tetragonal Sr2IrC (#122) / DFT-r2SCAN / electronic density of states N(E_F) with SO coupling 0.34 per eV per atom
monoclinic LiAg3Ir2O6 (#12) / DFT-r2SCAN / electronic density of states N(E_F) with SO coupling 0.09 per eV per atom
Mn2FeSn3 (Cmmm) / DFT-r2SCAN / electronic density of states N(E_F) with SO coupling 0.38 per eV per atom
trigonal W3Te2S4 (#156) / r²SCAN+rVV10 / electronic density of states N(E_F) with SO coupling 0.08 per eV per atom